DFT results

The point defect Si_Hf in ferroelectric orthorhombic HfO2 (charge +1, spin 1/2, about C1 symmetry, nucleus: O with 1 Si at 1.87 Å and 2 Hf at 2.10 to 2.23 Å, 2.23 Å from the atom with the most spin) was studied in hybrid DFT (HSE06) (remark: the electron may be partly the host's own), where its ¹⁷O HFC principal value Aii (lowest in magnitude) equals -8.20 MHz, its ¹⁷O A-tensor eigenvalue of intermediate magnitude equals -8.82 MHz, its largest-magnitude principal value of the ¹⁷O hyperfine tensor equals -131 MHz and its core correction A1c to the ¹⁷O Fermi-contact hyperfine coupling equals 34.7 MHz.
The point defect C_O in α-quartz SiO2 (charge -1, spin 1/2, about C1 symmetry, nucleus: O with 2 Si at 1.60 to 1.62 Å, 3.49 Å from the atom with the most spin) was studied in hybrid DFT (HSE06), where its ¹⁷O HFC principal value Aii (lowest in magnitude) equals -2.82 MHz, its ¹⁷O A-tensor eigenvalue of intermediate magnitude equals -2.86 MHz, its largest-magnitude principal value of the ¹⁷O hyperfine tensor equals -5.08 MHz and its core correction A1c to the ¹⁷O Fermi-contact hyperfine coupling equals 0.36 MHz.